PBE predicts that Ca4TiN4 (P-1) has a ρ of 3.06 g cm⁻³, an energy relative to competing phases of -50 meV per atom and an E_coh of 4.93 eV atom⁻¹.